Simulation summary

formula & symmetry & functional & (ρλ)_c [10⁻¹⁶ Ω m²] \\
\hline
SrPdIrGe2 & I-4m2 & DFT-r2SCAN & 23.73 \\